DFT results

formula, symmetry, case, functional, remark, result
LaNi3Cu2, P6/mmm, "neutral La interstitial, 36-atom cell", WC, -, electronic density of states near the Fermi level (within about 0.4 eV) 0.612 states/eV per atom
CdPb4STe4(11-20) slab, R-3m, 6.6 Å film, r²SCAN, -, γ_surf 0.39 J/m2
Hf2N2O3Ti, Amm2, -, r²SCAN, -, calculated largest E_g near the Fermi energy 2.405 eV; calculated E_gap (HOMO-LUMO) 2.405 eV
F7In3Se, P3m1, "sheet, 2 layers", r²SCAN+D3(BJ), doubtful, electron affinity χ 4.36 eV
Al3Au3La, -, "(100) film, about 9 Å thick (on the ordered crystal's own axes), with Ga for the outermost Al", r²SCAN, -, E_vac − E_F 4.04 eV
RhRuSi2Sr2, P-4m2, -, rev-vdW-DF2, -, ΔH_f -0.61 eV atom⁻¹
Pt7Ni4, P-1, -, PBEsol+SOC, -, electronic density of states near the Fermi level (within about 0.4 eV) 1.492 states/eV per atom; maximum spin magnetic moment on a single atom 0.650 Bohr magnetons; largest absolute orbital contribution to an atom's magnetic moment 0.074 Bohr magnetons
Au2Co3InNi10, Pmmm, -, GGA-PBEsol, -, V/N 11.9 Å3/atom
Cs2PdS2, Cmc21, "(010) surface, 12.5 Å film", r²SCAN, -, ionization potential (IP) 2.72 eV
Mg2S3Te2Zn3(11-20) slab, R3m, 8.2 Å film, WC, -, ionization potential (IP) 5.50 eV
AlGaInSb3, Cm, -, revTPSS, -, calculated largest E_g near the Fermi energy 0.444 eV; calculated E_gap (HOMO-LUMO) 0.444 eV
Cd2HgMgTe4, Pm, "point defect Mg_i^{0}, 32-atom cell, from the pure elements", r²SCAN, -, formation energy -0.49 eV
RbSnCl3 (rubidium tin trichloride), P21/m, -, PBEsol+D3, -, average electron effective mass 2.78 m0
AlSr3Zn3, P-1, "point defect Zn_Sr^{0} (7-fold site), 28-atom cell", r²SCAN, -, mean outward displacement of first-shell atoms from the defect site 0.022 angstrom; largest atomic shift in the host crystal 1.807 angstrom
Ir2CoPt, P4mm, -, HSE, doubtful: it includes the strain energy of another functional's geometry, ΔH_f -0.08 eV atom⁻¹
H6LiNaO12Si4, Cc, -, r²SCAN, -, average electron effective mass 0.51 m0